According to r2SCAN meta-GGA, monoclinic Zr4N3 (space group C2/m, no. 12) has a superconducting gap variation over the Fermi surface (r2SCAN) of 48 %, a ξ0 (clean limit, r2SCAN) of 398 nm, an intrinsic London penetration depth of 60 nm, a twice the first moment of the Eliashberg function α²F(ω) in r2SCAN of 612 meV² and an α²F-weighted log-average phonon energy from r2SCAN of 27.8 meV.
According to strained cells' stresses (r2SCAN), tetragonal ZnLa2O4 (space group P42/ncm, no. 138) (temperature: 900, bands: hse06, carriers: electrons, doping: 19) has a longitudinal elastic constant supplied to AMSET of 202 GPa.
At the ensemble Monte Carlo (on r2SCAN's valleys corrected by HSE06, with an input set by hand) level, tetragonal BeCu2GeS4 (space group I-42m, no. 121) (bands: hse06, direction: fastest, kelvin: 300, field: 100, length: 50, deformation: 0.5) (remark: with an input chosen by hand) shows an electron peak velocity v_peak of 1.19 10⁷ cm/s, an electric field to reach 90% of the maximum electron drift velocity of 67 kV/cm, an electron drift velocity reduction from E_peak to 2E_peak of 11 %, an electron drift velocity at 100 kV/cm of 1.18 10⁷ cm/s, an average electron energy at 100 kV/cm of 0.128 eV and an average electron transit velocity for the first 50 nm traveled in a 100 kV/cm field of 1.19 10⁷ cm/s.
At the Boltzmann equation in r2SCAN level, Sc2TeS2 (space group Immm) shows a relative coherence contribution to the lattice thermal conductivity at 300 K (BTE, r2SCAN) of 2.37 %, a κph anisotropy ratio (max/min, 300 K, r2SCAN-BTE) of 1.52, a smallest eigenvalue of the κL tensor at 300 K (r2SCAN-BTE) of 4.93 W m-1 K-1, a r2SCAN Boltzmann-equation mean phonon linewidth relative to frequency at 300 K of 2.95 %, an average κL at 300 K (BTE, r2SCAN) of 6.60 W m-1 K-1 and an isotropically averaged lattice contribution to the thermal conductivity for a crystallite size of 50 nm at 300 K (DFT, r2SCAN) of 3.5 W m-1 K-1.
At the r2SCAN meta-GGA level, trigonal Ta2MgSr3O9 (space group P-3m1, no. 164) shows a computed band-gap energy of 3.87 eV.
At the r2SCAN meta-GGA level, orthorhombic Y3AsSe2 (space group Immm, no. 71) shows a computed band-gap energy of 0.00 eV.
According to isotropic Eliashberg theory in r2SCAN, hexagonal Ag3Pd2Sr (space group P6/mmm, no. 191) has a Tc from the isotropic Eliashberg equations using r2SCAN with any SOC correction applied of 0.0 K.
At the G₀W₀@r2SCAN (with r2SCAN's spin-orbit coupling added) level, Cs2GeF6 (space group Fm-3m) shows a computed lowest direct G₀W₀ quasiparticle gap including SOC of 11.27 eV and a computed energy difference between the lowest direct and fundamental quasiparticle gaps (G₀W₀ including spin–orbit coupling) of 0.00 eV.
According to HSE06 hybrid DFT, K2PdP2 (space group Cmcm) has a computed minimum direct energy gap of 2.06 eV, a density ρ of 3.06 g cm⁻³ and a decomposition energy (negative if stable) of -100 meV/atom. In experiments on it, the density is 3.142 g/cm³ (K2PdAs2 type, X-ray).
According to DFT (PBEsol), the (021) face of orthorhombic CuRhZr (space group Cmcm, no. 63) has a specific surface energy of 1.95 J/m2.
According to r2SCAN meta-GGA, the (130) face of orthorhombic CuLuSrSe3 (space group Cmcm, no. 63) has an E_vac − E_VBM of 4.29 eV.
At the r2SCAN+rVV10 level, rhombohedral MoLa6O12 (space group R-3, no. 148) shows a ΔEf of -3.48 eV/atom.